[DFT-r2SCAN] B₂NAs (C2/m), (010) facet, 3.9 Å film: density of states within about 0.2 eV of the Fermi level = 0.197 states/eV per atom
[DFT-PBEsol] TiCo (Pm-3m) (remark: doubtful): density of states within about 0.2 eV of the Fermi level = 1.376 states/eV per atom, mean Fermi velocity = 3.224 10⁵ m/s, largest spin moment on one atom = 0.000 μB, spin polarisation near the Fermi level = 7.45 %
[DFT (LDA)] L10-ordered MnGa, (110) facet, 9.6 Å film: density of states within about 0.2 eV of the Fermi level = 0.768 states/eV per atom, spin polarisation near the Fermi level = -9.05 %, largest spin moment on one atom = 2.980 μB
[DFT-PBEsol] Nb2C (P-3m1): density of states within about 0.2 eV of the Fermi level = 0.480 states/eV per atom
[DFT-PBEsol] Pb, (0001)-oriented film, about 15 Å thick, with Sn for the outermost Pb: density of states within about 0.2 eV of the Fermi level = 0.650 states/eV per atom
[DFT-PBEsol] TaNbW₃ (I4mm), (110) facet, 4.6 Å film: density of states within about 0.2 eV of the Fermi level = 1.383 states/eV per atom
[DFT-r2SCAN] CaF2-type CoSi₂, (110) facet, 9.4 Å film: density of states within about 0.2 eV of the Fermi level = 0.512 states/eV per atom
[DFT-PBE] Cu₃Pt (Pm-3m), (111) facet, 8.6 Å film: density of states within about 0.2 eV of the Fermi level = 0.368 states/eV per atom
[DFT-r2SCAN] Ge₃C (P-6m2), (11-20) facet, 3.6 Å film (remark: doubtful): density of states within about 0.2 eV of the Fermi level = 0.365 states/eV per atom
[DFT-PBE] D023 HfAl3 (I4/mmm), (100) surface, 7.9 Å film: density of states within about 0.2 eV of the Fermi level = 0.495 states/eV per atom
[WC] Cu₂ZrP₂ (P-3m1): density of states within about 0.2 eV of the Fermi level = 0.143 states/eV per atom
[optB88-vdW] TiNbN2 (I41/amd), (001) surface, 4.3 Å film: density of states within about 0.2 eV of the Fermi level = 0.705 states/eV per atom
[DFT-PBE] anti-rutile Ti₂N: density of states within about 0.2 eV of the Fermi level = 0.501 states/eV per atom
[AM05] fct PtFe, (110) facet, 5.7 Å film: density of states within about 0.2 eV of the Fermi level = 1.014 states/eV per atom, spin polarisation near the Fermi level = -52.96 %, largest spin moment on one atom = 3.228 μB
[DFT-PBE] CoNiAl2 (P21), (001) surface, 13.7 Å film: density of states within about 0.2 eV of the Fermi level = 0.689 states/eV per atom
[DFT-PBE] LiNiO₂ (I4₁/amd), (001) facet, 6.2 Å film: density of states within about 0.2 eV of the Fermi level = 0.529 states/eV per atom
[revPBE] AuCu₂Al (Pmmm), (110) facet, 4.4 Å film: density of states within about 0.2 eV of the Fermi level = 0.310 states/eV per atom
[DFT-PBE] Ga₃AsSb₂ (P3m1) (remark: doubtful): density of states within about 0.2 eV of the Fermi level = 0.038 states/eV per atom
[revPBE] MgSnAs₂ (R3m) (remark: doubtful): density of states within about 0.2 eV of the Fermi level = 0.049 states/eV per atom
[DFT-r2SCAN] MnFeNi (P3m1), (11-20) facet, 4.9 Å film (remark: doubtful): density of states within about 0.2 eV of the Fermi level = 1.587 states/eV per atom
[revPBE] WMo (Cmmm), (010) facet, 8.9 Å film: density of states within about 0.2 eV of the Fermi level = 0.784 states/eV per atom
[DFT-PBEsol] NaMoO2 (R-3m): density of states within about 0.2 eV of the Fermi level = 0.268 states/eV per atom, mean Fermi velocity = 6.495 10⁵ m/s
[DFT (LDA)] Ni₂Cu₅ (C2/m), (001) facet, 14.9 Å film: density of states within about 0.2 eV of the Fermi level = 0.633 states/eV per atom
[DFT-PBE] CoAl₂ (P-3m1), (10-10) facet, 4.8 Å film: density of states within about 0.2 eV of the Fermi level = 0.837 states/eV per atom, spin polarisation near the Fermi level = -62.13 %, largest spin moment on one atom = 1.565 μB